Calculated properties

Within DFT (r2SCAN), AgBi₃Zr₅ in No. 193 is found to have a colour parameter L* of 75, a CIE a* of 2, a b* value of 4 and a CIELAB chroma of 5.
C₆H₂O₂F₄ in No. 14 was studied in r²SCAN+rVV10 shifted to the HSE06 gap, where its optical absorption edge at 1 μm⁻¹ (direct transitions only) equals 5.54 eV, its computed blueshift of the absorption onset from the bandgap equals 1.27 eV, its optical absorption edge at 10 μm⁻¹ (direct transitions only) equals 5.58 eV, its direct optical absorption coefficient α at λ = 589 nm equals 0.00 per μm and its ideal solar cell efficiency η (thickness L = 0.5 μm, direct absorption) equals 0.0 %.
Within DFT (r2SCAN), Ag₈Sn₃ in No. 12 is found to have an ε″ (interband, 0.5 eV) of 119, an ε″ (interband, 0.75 eV) of 64, an ε″ (interband, 1 eV) of 41, an ε″ (interband, 1.25 eV) of 27, an ε″ (interband, 1.5 eV) of 22 and an ε″ (interband, 2 eV) of 16.
Al₄GaRh₅ in No. 123 was studied in DFT (r2SCAN), where its computed energy band gap equals 0.0 eV.
C14H32Cl8Fe2N4O6 in P-1 was studied in r²SCAN+rVV10, where its m*h,b equals 20 m₀.
Within r²SCAN+U+rVV10, Pb3VCl8 in C222 is found to have a magnetization M of 0.2 μB/atom.
Within DFT (r2SCAN), Mn₂NiS₄ in No. 227 is found to have an ε″ (interband, 3 eV) of 8.5 and an ε″ (interband, 5 eV) of 4.4.
Within r²SCAN+rVV10, K2BeSnSe4 in I-4 is found to have an average Bader charge of K of 0.82 e, an average Bader charge of Be of 1.64 e, an average Bader charge of Sn of 1.23 e and an average Bader charge of Se of -1.12 e.